Calculated properties

With r²SCANh, we obtain for HgCu2SiTe2Se2 (space group Fmm2, No. 42) a volume of 25.2 Å³/atom.
With TASK, we obtain for germanium disulphide (space group I-42d, No. 122) a calculated excess of the least direct gap over the band gap in TASK of 0.14 eV.
With r2SCAN, we obtain for CsSbSe2 (space group P2_1/c, No. 14) a calculated Kane energy of the transition across the least direct gap of 0.00 eV.
Calculations on Bi4Te3Se3 (space group R3m, No. 160) (temperature: 600, bands: hse06, carriers: holes, doping: 19) with AMSET without the carriers' screening of phonons (r²SCAN's bands fitted to HSE06's, with spin-orbit coupling) yield a mobility of holes at 600 K by AMSET of 18 cm²/(V s), a mobility of holes at 600 K by AMSET along the second-best axis of 23 cm²/(V s), a share of polar phonons in the pure crystal's scattering of holes at 600 K of 88 %, a rate at which polar phonons scatter holes in the pure crystal at 600 K of 143.6 per ps, a mobility with 10¹⁹ holes per cm³ at 600 K by AMSET of 17 cm²/(V s) and a conductivity with 10¹⁹ holes per cm³ at 600 K by AMSET of 50 S/cm.
With r²SCAN+rVV10, we obtain for Sn2Al2La3 (space group Immm, No. 71) a largest atomic moment of 0.20 μB, a magnetisation of 0.00 T, a size of the spin polarisation at Fermi level of 0.00 % and a lead of parallel spins over the best other order of -7 meV per magnetic atom.
Calculations on Lu2BeO4 (space group Pnma) with a fit to the RPA's screening (on r²SCAN's bands) yield an inverse range of the screening of 1.44 Å⁻¹.
With r2SCAN, we obtain for trilead tetraoxide (space group Pbam, No. 55) a static permittivity of 22.9. As measured, Pb3O4 (P42/mbc) has a static permittivity of 17.8.
With r2SCAN, we obtain for the (110) surface of GdAl2 (space group Fd-3m) a surface energy of 1.39 J/m2.
Calculations on Ti2Pd3 (space group Cmcm) with isotropic Eliashberg theory in r²SCAN yield a superconducting temperature by isotropic Eliashberg theory of 0.2 K.
With r2SCAN, we obtain for the (107) surface plane of Ir3Ti4 (space group I4/mmm, No. 139) a work function of 4.28 eV.
With r2SCAN, we obtain for Pd2InGa (space group P63/mmc) a shear modulus of 45 GPa and a Young's modulus of 122 GPa.
With r²SCAN+rVV10, we obtain for In4CdSb4Se (space group R3m, No. 160) a free path beyond which half of the heat is carried at 300 K by the Boltzmann equation in r2SCAN of 156.4 nm and a share of the heat-carrying phonons' scattering that is by four-phonon collisions at 300 K by the Boltzmann equation in r2SCAN of 24.0 %.